DFT results

[HSE] ZnB2SiO6 (R-3): calculated bandgap energy = 7.30 eV